We ran r2SCAN+U on CsK<sub>2</sub>MoF<sub>6</sub> [#216] and found that its theoretical band gap is 4.0 eV.
When NaLiSb<sub>2</sub>O<sub>6</sub> [#162] is calculated with HSE06, the theoretical band gap is 4.8 eV.
We ran r2SCAN0 on elpasolite Cs<sub>2</sub>NaLaCl<sub>6</sub> and found that its theoretical band gap is 7.6 eV.
We ran r2SCAN on intermetallic UPd2Al2 [P4/nmm] and found that its theoretical band gap is 0.0 eV.
When HgHfSe<sub>2</sub> [#164] is calculated with r2SCAN+rVV10, the theoretical band gap is 0.5 eV.
When Sr<sub>2</sub>FeInO<sub>5</sub> [#46] is calculated with HSE06, the theoretical band gap is 3.3 eV.
We ran GW (G0W0 from r2SCAN) on K2NiF4-type Rb<sub>2</sub>ZnF<sub>4</sub> (start: r²SCAN) and found that its theoretical band gap is 8.7 eV.
When Mg13TlPb5 [P3m1] is calculated with r2SCAN, the theoretical band gap is 0.0 eV.
When AgSH [#40] is calculated with HSE06, the theoretical band gap is 2.1 eV.
When LiLaS<sub>2</sub> [#65] is calculated with HSE06, the theoretical band gap is 1.7 eV.
When Cs2PdI5 (cesium palladium iodide) [P4/mmm] is calculated with HSE06, the theoretical band gap is 0.4 eV.
When Na<sub>4</sub>CuAuAs<sub>2</sub> [#12] is calculated with r2SCAN, the theoretical band gap is 0.7 eV.
We ran HSE06 on Zn<sub>3</sub>Al<sub>2</sub>Sb<sub>2</sub>Te<sub>3</sub> [#5] and found that its theoretical band gap is 2.2 eV.
We ran PBE on LaAu<sub>2</sub> [#74] and found that its theoretical band gap is 0.0 eV.
When Rb<sub>2</sub>Y<sub>2</sub>SnSe<sub>5</sub> [#11] is calculated with HSE06, the theoretical band gap is 1.4 eV.
When IrSiO<sub>4</sub> [#113] is calculated with PBE, the theoretical band gap is 0.0 eV.
We ran PBE on Si [#15] and found that its theoretical band gap is 0.0 eV. In the lab, Si (Fd-3m) shows a band gap of 1.1 eV (bulk).
When Ag<sub>2</sub>BaS<sub>2</sub> [#164] is calculated with HSE06, the theoretical band gap is 2.0 eV.
When CsBaBi [#194] is calculated with HSE06, the theoretical band gap is 0.9 eV.
When Ag2LuBiS4 [R-3m] is calculated with r2SCAN+rVV10, the theoretical band gap is 1.2 eV.
When MgTi<sub>2</sub>CrPd<sub>2</sub> [#123] is calculated with r2SCAN, the theoretical band gap is 0.0 eV.
When Rb<sub>2</sub>NiPdF<sub>6</sub> [#51] is calculated with r2SCAN+U, the theoretical band gap is 2.0 eV.
We ran r2SCAN on MnPtAl [#194] and found that its theoretical band gap is 0.0 eV.
We ran HSE06 on SrHfGeO<sub>5</sub> [#15] and found that its theoretical band gap is 5.5 eV.